Simulation summary

## O<sub>8</sub>SnZr<sub>3</sub> in I-42m
HSE06@PBE results
computed minimum direct energy gap: 5.395 eV

## TiSiO4 in F-43m, +1.2% shear strain between [110] and [001]
PBE results
computed minimum direct energy gap: 4.243 eV